DFT results

Compound	Space group	System	Functional	Remark	Result
clean (1-102) face of Al$_2$O$_3$ in the alpha phase	-	O atom (bonded to H and C, and to Al of the surface; donating 2 H bonds to O) of intact adsorbed acetylacetone (enol), coverage = 0.82/nm2	HSE06 ΔSCF on r2SCAN+rVV10 geometries	not checked against measurements; at best metastable, as a reacted form is lower	ΔBE of O 1s with respect to O bonded to H and C in isolated gas-phase acetylacetone 1.31 eV
indium zinc oxide (amorphous, 1 In per 5 Zn)	-	O atom (of a hydroxyl; neighbours Zn at 1.98 Å (which has 3 O), Zn at 2.02 Å (4 O), Zn at 2.34 Å (6 O); H at 1.002 Å; 1.0 Å from the defect) at interstitial H (charge -1; as a hydroxyl; nearest metals Zn at 2.4 Å, Zn at 2.5 Å, Zn at 2.7 Å, Zn at 2.8 Å and Zn at 2.8 Å)	r2SCAN ΔSCF	a learned potential made the glass; it may ionize in a larger cell; metals trap two of the electrons, and in HSE06 such forms are almost never as stable as charge +1; without the cell's charged background, about 0.2 eV higher per unit of positive charge	O 1s core-level binding energy shift relative to the O average in the defect-free film 0.38 eV
bare Ge(100) p(2×2) surface with tilted dimers	-	O atom (bonded to Mo) of intact adsorbed MoOCl4, coverage = 0.78/nm2	r2SCAN ΔSCF on r2SCAN+rVV10 geometries	not checked against measurements; at best metastable, as a reacted form is lower; less sure, as electrons probably drifted into a level that the hole pulls down	O 1s BE shift (reference: O attached to Mo in MoOCl$_4$ vapor) -2.55 eV; final-state contribution to the O 1s core-level shift relative to O bonded to Mo in gas-phase MoOCl$_4$ -1.66 eV
hexagonal La2O3	P-3m1	Ge on La's site next to Y on La's site, charge -3, atom: O with 4 La at 2.37 to 3.26 Å and 1 Y at 2.38 Å, 2.4 Å from the defect	PBEsol ΔSCF on r2SCAN geometries	such values missed their lab check	O 1s core-level shift relative to the same site in the perfect crystal -0.49 eV; O 1s core-level binding energy shift relative to the average over O sites in the perfect crystal -0.75 eV
amorphous mixed oxide of indium, gallium and zinc in the atomic proportions 3:2:1	-	O atom (neighbours Ga at 1.93 Å (which has 4 O), Zn at 1.97 Å (4 O), Ga at 2.00 Å (4 O), In at 2.21 Å (5 O); 2.47 Å from the defect) at an O vacancy (charge +2; the missing O was bonded to 2 In, 1 Ga and 1 Zn; nearest metals Ga at 2.0 Å, In at 2.1 Å, Zn at 2.2 Å, In at 2.2 Å and In at 3.4 Å)	r2SCAN ΔSCF	not checked against measurements; a learned potential made the glass; without the cell's charged background, about 0.2 eV higher per unit of positive charge	O 1s core-level binding energy shift relative to the O average in the defect-free film 1.28 eV
gallium zinc oxide (amorphous, 5 Ga per 1 Zn)	-	O atom (neighbours Ga at 1.82 Å (which has 4 O), Ga at 1.84 Å (5 O), Ga at 2.31 Å (5 O); 3.41 Å from the defect) at an O vacancy holding one H (charge +1; as H on metal; the missing O was bonded to 3 Ga; nearest metals Ga at 1.6 Å, Ga at 1.9 Å, Ga at 2.3 Å, Ga at 3.2 Å and Ga at 3.6 Å)	LAK ΔSCF on r2SCAN geometries	not checked against measurements; a learned potential made the glass; includes a lasting rearrangement of the glass; without the cell's charged background, about 0.2 eV higher per unit of positive charge	O 1s core-level binding energy shift relative to the O average in the defect-free film -0.67 eV
amorphous InGaZnO$_4$ with 6.9 OH groups/nm²	-	O atom (in F4HMoO; bonded to H and Mo, and to Ga of the surface) of the adsorbed product of the step O-MoF5* + H2O → O-MoF4(OH)* + HF (earlier: MoF6 binds at O-H and loses F as HF), coverage = 0.86/nm2	r2SCAN ΔSCF on r2SCAN+rVV10 geometries	not checked against measurements; one small patch, and a learned potential made the glass; the surface is metastable, as it has a lower form; the product may have lower forms	O 1s core-level shift with respect to O bound to 2 H atoms in gaseous H$_2$O -2.50 eV; initial-state O 1s chemical shift referenced to O bonded to 2 H atoms in the free H$_2$O molecule 0.81 eV; final-state effect on the O 1s core-electron binding energy shift from O bonded to 2 H in gaseous H$_2$O -3.31 eV
a-HfO$_2$ with F coverage of 6.7 nm⁻²	-	O atom (bonded to H and O, and to Hf of the surface; donating an H bond to F; one of 2 alike) of intact adsorbed H2O2, coverage = 0.84/nm2	PBEsol ΔSCF on r2SCAN+rVV10 geometries	not checked against measurements; one small patch, and a learned potential made the glass; the surface is metastable, as it has a lower form; a bond of the surface opens; less sure, as electrons probably drifted into a level that the hole pulls down	O 1s core-electron binding energy shift (ΔCEBE) from the O with bonded neighbours H and O in H$_2$O$_2$ vapour -0.39 eV